Computed values

compound; system; method; remark; C 1s core-level shift relative to C bonded to H and 2 O in gas-phase HCOOH [eV]
SiO2 (amorphous, dried, strained and exposed Si, free OH: 1.4/nm²); C atom (bonded to H and 2 O) of intact adsorbed HCOOH, adsorbate coverage of 0.69 per nm²; HSE06 ΔSCF on r²SCAN+rVV10 geometries; "not checked against measurements; one small patch, and a learned potential made the glass; the surface is metastable, as it has a lower form; at best metastable, as a reacted form is lower; less sure, as electrons probably drifted into a level that the hole pulls down"; 1.17